Computed values

We ran r2SCAN on calcium sulfate (space group P6_422) and found that its mean phonon frequency (Ca) is 205 cm-1, its mean phonon frequency (S) is 693 cm-1 and its mean phonon frequency (O) is 508 cm-1.
We ran r²SCAN+U on ScAlCr2O6 (space group R3) (T/K = 600) and found that its cubic forces at classical thermal displacements percent of harmonic is 18, its four phonon percent of heat carrying phonons scattering is 4 and its tunnelling percent of conductivity is 6.
We ran r2SCAN on Y2Pd2O5 (space group P4_2/m) and found that its highest polar longitudinal frequency is 647 cm-1.
When La3TaO7 (space group P-1) (T/K = 600) is calculated with r2SCAN, the lattice thermal conductivity is 2.2 W/(m K), the isotopically pure lattice thermal conductivity is 2.2 W/(m K), the lattice thermal conductivity in 100 nm grains is 1.9 W/(m K), the lattice thermal diffusivity is 0.84 mm²/s, the isochoric heat capacity is 2.57 MJ/(m³ K) and the heat capacity weighted anharmonic linewidth percent of frequency is 6.7.
We ran r²SCAN and r²SCAN+rVV10 on ZnAl2Te3Se (space group P1) and found that its static dielectric constant is 9.4.
When Zn3InGaO6 (space group R3m) is calculated with r2SCAN, the refractive indices for light polarised (across c) is 2.030 and the refractive indices for light polarised (along c) is 2.027.
We ran HSE06 + spin-orbit coupling on p-type conduction in post-aragonite barium carbonate and found that its Seebeck coefficient at 900 K (doping 1e+18 per cm³) is 805 μV/K, its Seebeck coefficient at 900 K (doping 1e+19 per cm³) is 607 μV/K, its Seebeck coefficient at 900 K (doping 1e+20 per cm³) is 409 μV/K and its Seebeck coefficient at 900 K (doping 1e+21 per cm³) is 217 μV/K.
As measured, AlPO4 (berlinite, P3121) has a refractive index of 1.529 (at 589 nm, along c). As measured, AlPO4 (phase not stated) has a refractive index of 1.5088 (single crystal, at 1600 nm, in the basal plane, 298 K). When low-cristobalite AlPO4 (space group C2221) is calculated with r2SCAN, the refractive indices for light polarised (along a) is 1.466, the refractive indices for light polarised (along b) is 1.466 and the refractive indices for light polarised (along c) is 1.463.